Computed values

- SrCuAs2 in P4/nmm: PBE magnetic moment 0.00 μB/atom
- LiNiFe2O4 in I-4m2, No. 119: r2SCAN volume 9.0 Å³/atom
- LiCuFe4O8 in R3m, No. 160: r2SCAN largest atomic moment 3.60 μB, magnetisation 0.66 T, size of the spin polarisation at Fermi level 100 %, lead of parallel spins over the best other order -220 meV per magnetic atom
- rubidium cyanate (RbOCN) in Ama2, No. 40: DD-r²SCANH with spin-orbit coupling calculated band gap 8.68 eV